Computed values

[PBEsol] Cu3IrSc4 [P4/mmm, no. 123]: compression modulus = 113 GPa
[EAM (force field)] Fe5Pt4Ni [Pmmm]: compression modulus = 189 GPa